VSnS4 (space group Cmmm), at 1 GPa by PBEsol → average volume per atom 19.9 Å³ per atom
Be3CS (space group P3m1), -3.6% biaxial strain parallel to (0001), zero out-of-plane strain by PBE+D3(BJ) → strain energy per atom 33.92 meV atom⁻¹, avg. in-plane stress (+ = tension) -15.85 GPa
Pd2PtCoSi4 (space group Pm) by PBE (remark: doubtful: it includes the strain energy of another functional's geometry) → formation energy from the elements -0.56 eV per atom
NbW3S5Se3 (space group P3m1) by GFN1-xTB (tight binding) → average DOS within approximately ±0.4 eV of the Fermi level 0.331 states/eV per atom
Ti2ZrPb3O9 (space group P4mm) by MACE-MPA-0 (machine-learned potential) → average volume per atom 14.7 Å³ per atom
rock-salt BaO (space group Fm-3m), at 2 GPa by PBEsol → directionally averaged hole effective mass (harmonic mean) 0.940 m_0
MgMnTe2 (space group Cm), +2.25% uniaxial strain along [001] by AM05 → magnetization M 0.00 μB/atom
ScH2F (space group P4/mmm) by WC (remark: doubtful: it includes the strain energy of another functional's geometry) → formation energy from the elements -1.44 eV per atom
VMnO4 (space group P21/c), (010)-plane biaxial strain: +2.4% by WC → average DOS within approximately ±0.4 eV of the Fermi level 0.327 states/eV per atom, spin polarization near the Fermi level 69.80 %, max. atomic spin moment m_s 3.046 μB
CoRuAs (space group P4/nmm) by PBE → average DOS within approximately ±0.2 eV of the Fermi level 0.872 states/eV per atom, spin polarization near the Fermi level -24.07 %, max. atomic spin moment m_s 0.934 μB
GaGe3 (space group Fm-3m) by PBE → formation energy from the elements 0.27 eV per atom
Hg3Pb2S5 (space group I-4m2), (001)-plane biaxial strain: -2% by PBEsol → average volume per atom 28.4 Å³ per atom